## relaxed-Si$_{0.75}$Ge$_{0.25}$(001)/SiO$_2$ heterostructure, Ge atom (bonded to 2 Si at 2.34 to 2.42 Å and 1 Ge at 2.40 Å; 0.0 Å from the defect's centre; 1.8 Å into the Si0.75Ge0.25 from the interface) at a Ge dangling bond (backed by two Si and one Ge) (charge +1; 1.8 Å into the Si0.75Ge0.25 from the interface) in a stack
HSE06 hybrid DFT results
remark: one small model of the interface; the alloy is an ordered stand-in
IAO atomic charge of germanium in the electronic ground state: 0.22 e